First-principles data

supported Ta_3 cluster on a single layer of MoS$_{2}$, best structure from the search, no reaction with the substrate / PBEsol (remark: the same calculation in r2SCAN+rVV10 missed its lab check; rests on an intact structure that is metastable against reacting with the surface) / energy gain per atom on clustering of isolated adatoms (positive if clustering is favourable): 2.16 eV / energy per atom above the bulk-metal reference: 3.11 eV / energy released per atom on forming the adsorbed cluster from free gas-phase atoms (positive if exothermic): 5.82 eV
5-atom Ru cluster on the hydroxylated α-Al$_{2}$O$_{3}$(0001) surface (bridging OH density 15.3 nm⁻²), best structure from the search, no reaction with the substrate / r²SCAN+rVV10 (remark: this method missed its lab check; rests on an intact structure that is metastable against reacting with the surface; the program warned about an electronic state) / energy gain per atom on clustering of isolated adatoms (positive if clustering is favourable): 2.39 eV / E$_{detach}$ (one atom to an isolated adatom): 3.44 eV
supported Ir_3 cluster on a single layer of MoTe$_{2}$, best structure from the search, no reaction with the substrate / rev-vdW-DF2 (remark: the same calculation in r2SCAN+rVV10 missed its lab check; rests on an intact structure that is metastable against reacting with the surface; a cluster changed between flat and heaped in this method; the flat form isn't level) / energy gain per atom on clustering of isolated adatoms (positive if clustering is favourable): 0.85 eV / E$_{detach}$ (one atom to an isolated adatom): 2.00 eV / energy per atom above the bulk-metal reference: 3.20 eV / energy released per atom on forming the adsorbed cluster from free gas-phase atoms (positive if exothermic): 4.51 eV
Ag3/Pt(111), best structure from the search, no reaction with the substrate / RPBE (remark: the same calculation in r2SCAN+rVV10 missed its lab check) / energy gain per atom on clustering of isolated adatoms (positive if clustering is favourable): 0.01 eV / E$_{detach}$ (one atom to an isolated adatom): 0.06 eV / energy per atom above the bulk-metal reference: -0.11 eV / energy released per atom on forming the adsorbed cluster from free gas-phase atoms (positive if exothermic): 2.12 eV